- tantalum monocarbide [P6$_{3}$mc], neutral Ta vacancy defect (site 2 of 2), Ta-rich case, periodic cell with 32 atoms: DFT (PBEsol) (remark: doubtful: it includes the strain energy of another functional's geometry) energy of formation 4.3 eV
- TaMoS4 [P-6m2], neutral S-on-Mo antisite, 24-atom cell, from the pure elements: optB86b-vdW (remark: doubtful: it includes the strain energy of another functional's geometry) energy of formation 5.5 eV
- MgNi$_{4}$S$_{8}$ [R-3m], neutral Ni vacancy defect (site 2 of 2), supercell size: 26 atoms, reference: pure elements: DFT (PBE) energy of formation 1.9 eV
- platinum(IV) selenide, neutral Se vacancy defect in a sheet, Se-rich case, periodic cell with 36 atoms: DFT (PBEsol) energy of formation 2.1 eV